Task: estimate the rev-vdW-DF2 result for SiH(CH3)3 adsorbed on Mo(110) precovered with 10.7 Si per nm² (1.12 nm² cell).
Answer: net charge of the adsorbed species by Bader analysis -0.04 e, adsorption-induced work function change -0.26 eV and maximum harmonic vibrational wavenumber of the adsorbate 3009 cm-1

Q: What does rev-vdW-DF2 give for MoF5 adsorbed on the Mo-precovered (19.4 nm⁻²), Si-terminated (112) surface of tetragonal MoSi2 (surface cell area 1.24 nm²) (remark: the surface itself rearranges; an adsorbed state may be short-lived; it may split as it lands)?
A: The net charge of the adsorbed species by Bader analysis is -1.70 e, the adsorption-induced work function change is 0.65 eV and the maximum harmonic vibrational wavenumber of the adsorbate is 597 cm-1.

Task: estimate the r²SCAN+rVV10 result for SiMe3Cl adsorbed on fluorinated bixbyite Y2O3(111), with 9.3 F per nm² (adsorbed as the whole molecule, 0.52 per square nanometre) (remark: one of several forms of this termination; at best metastable, as a reacted form is lower in r2SCAN+rVV10).
Answer: net charge of the adsorbed species by Bader partitioning 0.04 e and ΔE_vac on adsorption -0.40 eV

Task: estimate the r²SCAN+rVV10 result for SiH3(NiPr2) on Si(110) terminated by one H atom per surface Si atom (adsorbed as the whole molecule, 0.80 per square nanometre).
Answer: net charge of the adsorbed species by Bader partitioning 0.00 e and ΔE_vac on adsorption -0.22 eV

Task: estimate the rev-vdW-DF2 result for CoCp2 adsorbed on Co/Si-terminated CoSi(100) precovered with 10.2 H per nm² (1.56 nm² cell) (remark: includes a transfer of charge that depends on the cell, and is probably overstated).
Answer: net charge of the adsorbed species by Bader analysis 0.58 e, adsorption-induced work function change -1.81 eV and maximum harmonic vibrational wavenumber of the adsorbate 3153 cm-1

Task: estimate the r²SCAN+rVV10 result for RuCp2 adsorbed on bare WC(0001), ending in W (adsorbed as the whole molecule, 1.14 per square nanometre) (remark: partly dissociated, with a bond stretched by over 18%).
Answer: net charge of the adsorbed species by Bader partitioning -2.07 e and work function change upon adsorption -1.64 eV

Q: What does rev-vdW-DF2 give for AlI3 coadsorbed with a pre-existing acetylacetonate adlayer (2.4 acac per nm²) on an Al/Ni-terminated NiAl(110) slab (1.64 nm² cell, acac: acetylacetonate) (remark: it may split as it lands)?
A: The net charge of the adsorbed species by Bader analysis is -0.16 e, the adsorption-induced work function change is 0.24 eV and the maximum harmonic vibrational wavenumber of the adsorbate is 348 cm-1.

Task: estimate the rev-vdW-DF2 result for Cu(dmap)2 adsorbed on Al-terminated θ-CuAl2(001) precovered with 10.9 O per nm² (1.83 nm² cell, dmap: 1-dimethylamino-2-propoxide) (remark: the surface itself rearranges; the layer rearranges into a higher form than its reference, and a lower one may exist; an adsorbed state may be short-lived; it may split as it lands; the layer has a lower arrangement that the search missed).
Answer: net charge of the adsorbed species by Bader analysis -0.84 e, adsorption-induced work function change -0.91 eV and maximum harmonic vibrational wavenumber of the adsorbate 3068 cm-1

Task: estimate the r²SCAN+rVV10 result for atomic N adsorbed on fluorinated α-Al2O3(1-102), with 8.2 terminal F and 8.2 bridging F per nm² (coverage 0.82 per nm²) (remark: the surface is metastable, as it has a lower form).
Answer: net charge of the adsorbed species by Bader partitioning 0.01 e, ΔE_vac on adsorption -0.03 eV and absolute Hirshfeld spin moment of the adsorbate 2.93 μB

Q: What does rev-vdW-DF2 give for atomic Cl adsorbed on Si-terminated MnP-type RhSi(011) (axes b < a < c) precovered with 7.6 Cl per nm² (1.58 nm² cell)?
A: The net charge of the adsorbed species by Bader analysis is -0.68 e, the adsorption-induced work function change is 0.02 eV and the maximum harmonic vibrational wavenumber of the adsorbate is 338 cm-1.

Q: What does r²SCAN+rVV10 give for acetic acid adsorbed on graphite(0001) (adsorbed as the whole molecule, 0.77 per square nanometre)?
A: The net charge of the adsorbed species by Bader partitioning is -0.01 e and the work function change upon adsorption is -0.06 eV.

Task: estimate the rev-vdW-DF2 result for CH3CCH2 adsorbed on the Al-terminated Ni2Al3(10-11) surface.
Answer: net charge of the adsorbed species by Bader analysis -2.18 e, Δφ on adsorption at 1.21 nm² per adsorbate -0.08 eV and maximum harmonic vibrational wavenumber of the adsorbate 2942 cm-1